Simulation summary

We ran r²SCAN+U on triclinic Sr2NiIrO6 (P1, #1) and found that its bulk modulus is 151 GPa.

When orthorhombic ScInSn (Cmcm, #63) is calculated with r²SCAN, the bulk modulus is 68 GPa.